DFT results

[r2SCAN+rVV10] benzene adsorbed on bare Cu(111), coverage 1.14 per nm², intact: shortest bond from adsorbate C to surface Cu = 2.65 Å